DFT (PBEsol) predicts that LaO2ScSe in Cmcm has a ΔH_f of -3.1 eV per atom.

PET-OMat-S (machine-learned potential) predicts that Fe5Ga3 in Cmmm has a ΔH_f of -0.1 eV per atom.

N12 gives scheelite-type YVO4 in I41/a (remark: doubtful: it includes the strain energy of another functional's geometry) a ΔH_f of -2.9 eV per atom.

rev-vdW-DF2 gives As4Ge6PSb in Cm a ΔH_f of 0.0 eV per atom.